Crystal & Symmetry & System & Method & Remark & Result \\
\hline
RbKAuP & Amm2 & Si substituting for P (4-fold site), 1 in 8 & r²SCAN+D3(BJ)-ATM & - & cell spin magnetic moment 1 μ_B; highest spin moment of any atom 0.192 μ_B \\
ordered CdS0.25Se0.5Te0.25 & Pma2 & Al_Cd center (next to 1 S, 1 Se and 2 Te), 1 in 16 & BLYP & doubtful: it includes the strain energy of another functional's geometry & substitutional energy -0.22 eV \\
W2ZrO8 & - & As_O center (1-fold site) in a sheet, 1 in 24 & r²SCAN+rVV10 & doubtful & theoretical largest eigenvalue gap in the neighborhood of the Fermi level 0.939 eV \\
NiTiMg & P4/nmm & (100)-oriented surface, 4.5 Å film & PET-OMat-S (machine-learned potential) & - & surface energy 1.62 J/m^2 \\
FeAg2SiS4 & Pc & - & HSE06 & - & theoretical largest eigenvalue gap in the neighborhood of the Fermi level 2.604 eV; theoretical ε(lowest unoccupied) − ε(highest occupied) 2.604 eV; highest spin moment of any atom 3.542 μ_B \\
ordered TiIrSi0.25Ge0.75 & Pm & - & r2SCAN & - & density 11.09 g cm⁻³; average nearest-neighbor distance ⟨dNN⟩ 2.504 Å; lattice parameter a 6.288 Å; cell length b 3.917 Å; lattice parameter c 7.331 Å; conventional unit cell angle β 90.04 degrees \\
Al2AgTi & P4mm & (110)-oriented surface, 4.2 Å film & PBEsol+DMFT & - & largest long-lived d-shell local moment in the paramagnetic state 0.766 μ_B; largest instantaneous d-electron local moment 1.798 μ_B; mass enhancement factor 1.798 \\
Mn4YSi2 & Cmmm & - & r²SCAN+rVV10 & - & density of states within about 0.2 eV of the Fermi energy 0.610 states/eV per atom \\
MAX-phase GaV2C & - & (11-20)-oriented surface, 4.4 Å film & r2SCAN & - & density of states within about 0.2 eV of the Fermi energy 0.445 states/eV per atom \\
Y2Ge3N4O3 & P-421m & (100) surface, 7.8 Å film & r2SCAN & - & ionization energy 4.75 eV \\
Nb3Cu & P4/nmm & neutral Nb vacancy (next to 1 Cu and 13 Nb), 32-atom cell, Cu-rich & PBEsol & - & formation energy E_f 3.07 eV \\
SrGe2 & R-3m & (11-20)-oriented surface, 4.1 Å film & PBEsol & - & theoretical electronic band gap 0.00 eV \\
AlAgMg2S4 & I-42m & (100)-oriented surface, 5.7 Å film & r²SCAN+rVV10 & - & ionization energy 6.35 eV \\
Zn2AgLa & Pnma & (001)-oriented surface, 15.3 Å film & PBEsol & - & density of states within about 0.2 eV of the Fermi energy 0.767 states/eV per atom \\
ordered Ru2Si0.25Ge0.75 & Pm & - & PBEsol & - & density of states within about 0.4 eV of the Fermi energy 0.848 states/eV per atom; energy of mixing ΔE_mix (reference states: Ru2Si and Ru2Ge, both in space group Pnma) 3.644 meV atom⁻¹ \\
Sn5Pt2 & - & thin film exposing the (10-11) face, about 8 Å thick, with Ge for the outermost Sn & SG4 & - & WF 4.20 eV \\